Computed values

1. Rh$_2$La$_2$Si (#15): r2SCAN EFG V$_{zz}$ (La) -13.2 ×10²¹ V/m², La-site field-gradient asymmetry parameter 0.75, magnitude of C$_Q$(La) 65.8 MHz, highest La NQR frequency 13.3 MHz, EFG V$_{zz}$ (Rh) 17.1 ×10²¹ V/m², Rh-site field-gradient asymmetry parameter 0.33